Simulation summary

Q: What does DFT-PBE give for ordered Sc0.5Al0.5N (P3m1) (under 16 GPa pressure)?
A: The relative permittivity ε_r (electronic contribution, averaged over directions) is 6.143.

Task: estimate the DFT-PBE result for cubic perovskite potassium magnesium fluoride (Pm-3m).
Answer: theoretical E_g (direct) 7.295 eV

Task: estimate the LAK result for KNi2PBr (I4mm) (at 2 GPa).
Answer: density of states N(E) averaged over approximately E_F ± 0.2 eV 0.591 states/eV per atom

Task: estimate the PBE+D3(BJ) result for W3MoSe8 (Imm2).
Answer: a-axis lattice constant 3.280 Å, lattice constant b 25.54 Å, c-axis length 5.682 Å, crystal density 8.924 g cm⁻³, average distance from each atom to its closest neighbor 2.533 Å and min. W–1NN distance 2.530 Å

Task: estimate the DFT-PBE result for PbGe2SiO8 (C2) (remark: without LO-TO splitting).
Answer: highest Γ-point phonon frequency 1007 cm^-1

Task: estimate the PET-OMAD-S (machine-learned potential) result for InGaAs2 (P3m1).
Answer: G_Hill 29.33 GPa, E_Hill 75.37 GPa, stiffness matrix element C11 98.34 GPa, stiffness matrix element C12 43.13 GPa, stiffness matrix element C13 30.48 GPa and stiffness matrix element C33 120.6 GPa

Task: estimate the DFT (r2SCAN) result for ZrTiPb2O6 (P4/mmm).
Answer: formation energy from the elements -2.63 eV atom⁻¹

Q: What does DFT-PBEsol give for InTi2C (P6_3/mmc) (+2.25% strain applied along the [11-20] axis)?
A: The density of states N(E) averaged over approximately E_F ± 0.2 eV is 0.314 states/eV per atom, the E_strained − E_unstrained is 6.057 meV per atom and the applied uniaxial stress (σ > 0 for tension) is 5.892 GPa.

Task: estimate the DFT-PBE result for Co2PtMn (P4mm).
Answer: formation energy from the elements -0.04 eV atom⁻¹

Q: What does r2SCAN+D3(BJ)-ATM give for Mo3WS5Se3 (Cm)?
A: The m_h* (harmonic average over directions) is 0.739 m_0.

Task: estimate the DFT-PBEsol result for Mg3Zn2CdTe6 (P31m).
Answer: average volume per atom 31.6 Å^3/atom

Q: What does DFT-PBEsol give for AlRuAuPt (Pmmm) (under 9 GPa pressure)?
A: The density of states N(E) averaged over approximately E_F ± 0.2 eV is 0.826 states/eV per atom and the average band velocity magnitude at E_F is 3.852 10⁵ m/s.